Simulation summary

| Formula | Case | Method | Remark | Solute segregation energy, referenced to a substitutional site in bulk NiAl (negative values favour segregation) [eV] |
|---|---|---|---|---|
| Zr-for-Al substitution at the Σ9 (221)[1-10] STGB of CsCl-type NiAl | one Al atom replaced by solute per 0.74 nm² of GB, 2.2 Å from the boundary plane | r²SCAN | not checked against measurements | -1.07 |
| S in place of an interfacial Ni atom in the NiAl(110)/Ru(0001) coincidence cell | substituting on the most compressed Ni site, one solute atom per 0.93 nm², matched at 8:15 surface cells, rotated by 30°, Ru strained by -0.2% and -2.2% | r²SCAN | not checked against measurements; an idealized interface, with no sites tried inside the Ru | -0.22 |
| Cu_Al at the NiAl(110)/α-quartz SiO₂(0001) coincidence interface with O-terminated SiO₂ | substitutional solute on the Al sublattice at 1.4 Å from the interfacial plane, 1.74 nm² per solute, 15:8 supercell matching, rotation 30°, in-plane strain in SiO₂ of 2.9% and 0.8% | r²SCAN | not checked against measurements; an idealized interface, with no sites tried inside the SiO2; the partner has distorted | -0.16 |